Computed values

At the r2SCAN+rVV10 level, a shorted capacitor of tetragonal (P4mm) PbZr0.5Ti0.5O3 (001) between Au(001) electrodes (17 cation planes thick, ending in (Zr,Ti)O2, ordered alloy, fcc Au strained to fit the film, abrupt single-domain model, at the interface that the polarization points toward) (remark: not checked against measurements) shows an area-normalised count of contacts from film zirconium to electrode gold of 12.6 per nm², a minimum distance between Zr in the film and Au in the electrode of 3.10 Å, an avg. contact length, film Zr to electrode Au of 3.10 Å, an area-normalised count of contacts from film titanium to electrode gold of 12.6 per nm², a minimum distance between Ti in the film and Au in the electrode of 3.12 Å and an avg. contact length, film Ti to electrode Au of 3.12 Å.